Calculated properties

formula	symmetry	theory	Li–Se nearest-neighbor distance [Å]	Pb–Se nearest-neighbor distance [Å]	Na–Se nearest-neighbor distance [Å]
PbLiNaSe2	C2/m, no. 12	r2SCAN+rVV10	2.52	2.84	2.86